| formula | system | theory | remark | Bader charge of Mo (ground state) [e] | Bader charge of Mo (with the core hole, counting its charge) [e] | range of the initial-state Mo 3d5/2 shifts over the like atoms (highest less lowest) [eV] |
|---|---|---|---|---|---|---|
| clean Mo(110) | surface Mo atom (bonded to 10 Mo, and to C of the adsorbate; level with the adsorbate-free surface's top heavy atom; one of 2 alike) beside intact adsorbed PhSH, adsorbed at an areal density of 0.89/nm² | r2SCAN on r2SCAN+rVV10 geometries | at best metastable, as a reacted form is lower | 0.11 | -0.33 | 0.15 |